{"formula": "a-InGaO (In:Ga = 1:1)", "case": "O atom (bonded to 4 In; 2.93 Å from the defect) at two interstitial H from a split H2 (charge 0; as one H on metal and a hydroxyl; the metals nearest to either H are In at 1.8 Å, Ga at 2.3 Å, In at 2.7 Å, In at 2.7 Å and In at 2.8 Å)", "xc": "r2SCAN meta-GGA", "remark": "such values missed their lab check; a learned potential made the glass; the sign means little, as η is near 1", "quadrupole coupling C_Q of ¹⁷O [MHz]": -1.65, "field-gradient asymmetry η": 0.93}
{"formula": "amorphous In-Ga-Zn oxide (In:Ga:Zn = 1:2:1)", "case": "O atom (of a hydroxyl; neighbours Ga at 1.93 Å (which has 5 O), Ga at 1.93 Å (4 O); H at 0.970 Å; 0.97 Å from the defect) at interstitial H (charge +1; as a hydroxyl; nearest metals Ga at 2.5 Å, Ga at 2.5 Å, Zn at 2.9 Å, In at 3.0 Å and In at 4.0 Å)", "xc": "LAK on r2SCAN geometries", "remark": "such values missed their lab check; a learned potential made the glass; includes a lasting rearrangement of the glass", "quadrupole coupling C_Q of ¹⁷O [MHz]": 7.28, "field-gradient asymmetry η": 0.88}
{"formula": "a-GaZnO (Ga:Zn = 5:1)", "case": "O atom (bonded to 2 Ga and 1 Zn at 1.81 to 2.01 Å), non-defective cell, melt-quench realization 5", "xc": "r2SCAN with semicore states", "remark": "such values missed their lab check; a learned potential made the glass", "quadrupole coupling C_Q of ¹⁷O [MHz]": 5.24}
{"formula": "a-GaZnO (Ga:Zn = 1:1)", "case": "O atom (bonded to 1 Ga and 3 Zn; to 3 Zn without the defect; 3.10 Å from the defect) at an O vacancy holding two H (charge +2; as one H on metal and a hydroxyl; the missing O was bonded to 2 Ga and 1 Zn; nearest metals Zn at 1.7 Å, Ga at 1.8 Å, Ga at 3.0 Å, Ga at 3.1 Å and Ga at 3.6 Å)", "xc": "r2SCAN meta-GGA", "remark": "such values missed their lab check; a learned potential made the glass; includes a lasting rearrangement of the glass", "quadrupole coupling C_Q of ¹⁷O [MHz]": -2.51, "field-gradient asymmetry η": 0.79}
{"formula": "amorphous InGaZnO_x (In/Ga/Zn molar ratio 1/3/2)", "case": "O atom (bonded to 1 Ga and 2 Zn; 2.84 Å from the defect) at interstitial H (charge -1; as H on metal; nearest metals Zn at 1.8 Å, In at 2.0 Å, Zn at 2.0 Å, Ga at 3.1 Å and Zn at 3.6 Å)", "xc": "r2SCAN meta-GGA", "remark": "such values missed their lab check; a learned potential made the glass; usually not the lowest form at this charge; includes a lasting rearrangement of the glass", "quadrupole coupling C_Q of ¹⁷O [MHz]": 4.73, "field-gradient asymmetry η": 0.37}
{"formula": "amorphous InGaZnO_x (In/Ga/Zn molar ratio 1/4/1)", "case": "O atom (bonded to 3 Ga; 2.90 Å from the defect) at an O vacancy (charge 0; the missing O was bonded to 3 Ga; nearest metals Ga at 1.5 Å, Ga at 1.7 Å, Ga at 2.5 Å, Ga at 3.3 Å and Ga at 3.5 Å)", "xc": "HSE06 on r2SCAN geometries", "remark": "such values missed their lab check; a learned potential made the glass", "quadrupole coupling C_Q of ¹⁷O [MHz]": 4.54}
{"formula": "a-InGaO (In:Ga = 3:1)", "case": "O atom (bonded to 2 In and 1 Ga; 3.16 Å from the defect) at an O vacancy holding two H (charge +2; as one H on metal and a hydroxyl; the missing O was bonded to 2 In and 2 Ga; nearest metals Ga at 1.8 Å, In at 2.4 Å, Ga at 2.4 Å, In at 2.4 Å and Ga at 3.4 Å)", "xc": "r2SCAN meta-GGA", "remark": "such values missed their lab check; a learned potential made the glass", "quadrupole coupling C_Q of ¹⁷O [MHz]": 6.62, "field-gradient asymmetry η": 0.46}
{"formula": "a-GaZnO (Ga:Zn = 1:2)", "case": "O atom (bonded to 2 Ga and 2 Zn; 3.90 Å from the defect) at an O vacancy holding two H (charge +2; as one H on metal and a hydroxyl; the missing O was bonded to 2 Ga and 1 Zn; nearest metals Ga at 1.9 Å, Ga at 1.9 Å, Ga at 2.9 Å, Zn at 3.0 Å and Zn at 3.3 Å)", "xc": "r2SCAN meta-GGA", "remark": "such values missed their lab check; a learned potential made the glass", "quadrupole coupling C_Q of ¹⁷O [MHz]": 3.65, "field-gradient asymmetry η": 0.45}
{"formula": "amorphous InGaZnO_x (In/Ga/Zn molar ratio 1/3/6)", "case": "O atom (bonded to 3 Ga at 1.84 to 1.93 Å), non-defective cell, melt-quench realization 6", "xc": "r2SCAN with semicore states", "remark": "such values missed their lab check; a learned potential made the glass", "quadrupole coupling C_Q of ¹⁷O [MHz]": 4.92}
{"formula": "a-InGaO (In:Ga = 1:5)", "case": "O atom (bonded to 1 In and 2 Ga; 2.92 Å from the defect) at interstitial H (charge -1; as H on metal; nearest metals In at 1.8 Å, Ga at 2.5 Å, Ga at 2.7 Å, Ga at 2.9 Å and Ga at 3.0 Å)", "xc": "LAK on r2SCAN geometries", "remark": "such values missed their lab check; a learned potential made the glass; usually not the lowest form at this charge", "quadrupole coupling C_Q of ¹⁷O [MHz]": 6.14}
{"formula": "amorphous In-Ga-Zn oxide (In:Ga:Zn = 5:1:6)", "case": "O atom (bonded to 1 Ga and 2 Zn; 3.34 Å from the defect) at an O vacancy (charge 0; the missing O was bonded to 4 Zn; nearest metals Zn at 1.5 Å, Zn at 1.6 Å, Zn at 1.7 Å, Zn at 2.9 Å and Zn at 3.2 Å)", "xc": "r2SCAN meta-GGA", "remark": "such values missed their lab check; a learned potential made the glass", "quadrupole coupling C_Q of ¹⁷O [MHz]": 5.18, "field-gradient asymmetry η": 0.36}
{"formula": "amorphous InGaZnO_x (In/Ga/Zn molar ratio 3/2/1)", "case": "O atom (bonded to 1 In and 2 Ga at 1.81 to 2.10 Å), non-defective cell, melt-quench realization 3", "xc": "r2SCAN with semicore states", "remark": "such values missed their lab check; a learned potential made the glass", "quadrupole coupling C_Q of ¹⁷O [MHz]": 5.50}